Simulation summary

Cr_Si at a 60-degree perfect dislocation in Si [Fd-3m, no. 227] (Burgers vector 1/2⟨110⟩, line along ⟨110⟩, glide plane (111), core structure: glide set, with a 5/7 ring and its core atoms paired along the line, one defect per 15.4 Å of line) was studied in dielectric-dependent r2SCAN hybrid on r2SCAN geometries (remark: the same calculation in r2SCAN missed its lab check), where its defect–dislocation interaction energy at defect charge q = 0, with attraction counted as positive equals 1.24 eV.